bare Ru(0001) versus methylated amorphous SiO2 (a model of SiOCH), with 2.8 Si-CH3 and 1.4 OH per nm², initial uptake of bis(ethylcyclopentadienyl)ruthenium after the inhibitor butanal (100 Pa; a full layer wherever it stays), precursor at 10 Pa by transition-state theory on rev-vdW-DF2//r²SCAN+rVV10 (no better than guessing on published processes) (remark: this method missed its lab check on sticking probabilities; first steps on ideal surfaces, not a film's selectivity; one patch of a glass that a learned potential made; the slab may have a lower form; this approach missed its lab check on selectivity; uptake on Ru(0001) is rough; uptake on SiOCH may be too high) → log10[uptake rate on Ru(0001) / uptake rate on SiOCH] at 250 °C 5.2, log10[uptake rate on Ru(0001) / uptake rate on SiOCH] at 350 °C 3.6